HfTiRu2 (Fm-3m), spin-orbit: if heavy by the Boltzmann equation for a metal (on r2SCAN's electron-phonon coupling, with PBEsol's spin-orbit correction) → phonon contribution to the electrical resistivity at 300 K at the r2SCAN level, with any spin-orbit coupling (SOC) correction included 8.23 μΩ·cm, electrical resistivity due to phonon scattering at 300 K in the direction of highest conductivity (r²SCAN plus any spin-orbit coupling correction) 8.23 μΩ·cm, resistivity anisotropy ρ$_{max}$/ρ$_{min}$ (r2SCAN, with any spin-orbit correction) 1.00, electron MFP at 300 K (r²SCAN, incl. SOC correction if any) 48.6 nm, electron Drude lifetime τ$_{D}$ at T = 300 K from r2SCAN, with spin–orbit correction if any 62.7 fs, ρ(300 K) for 8 nm × 8 nm wire (r2SCAN, SOC-corrected where applicable) 46.5 μΩ·cm
BCoRu$_{2}$ (Pnma, orthorhombic) by r²SCAN → average volume per atom 11 Å^3/atom
AgMgAuSiTe4 (I-4), temperature: 600, bands: hse06, carriers: electrons, doping: 19 by strained cells' levels (r2SCAN, without spin-orbit coupling) → electron deformation potential 5.2 eV
CuKO$_{4}$Y$_{2}$ (P$\bar{3}$m1, trigonal) by r2SCAN+U → highest Γ-point phonon frequency without LO–TO splitting 691 cm⁻¹, strongest IR peak intensity normalized to the sum of all IR intensities 66 %, IR intensity of the strongest mode 3194 km/mol per formula unit, total integrated infrared absorption intensity per unit volume 38.53 km/mol per Å³, frequency ω of the phonon with the highest infrared intensity 281 cm⁻¹